{"compound": "transition state for N diffusion into Al-terminated NiAl(100)", "system": "10.6 N/nm² (7/cell), weakest-bound adatom, surface ↔ subsurface (≤ 2.15 Å deep), most stable site of each, rest on the surface", "method": "rev-vdW-DF2", "N local-mode frequency, lower of two normal to the migration path, host frozen [cm-1]": 465, "higher of the two N vibrational frequencies perpendicular to the path (host atoms fixed) [cm-1]": 758}